First-principles data

GGA-PBEsol gives a sheet of BiSb3S6 (remark: doubtful: the cells may differ in a second way, such as a distortion that only some of them made, so their differences needn't come from the stated change) a computed band gap of 1.52 eV.

r²SCAN+D4 predicts that CuHFCl in R3m has an electron effective mass of 0.39 electron masses.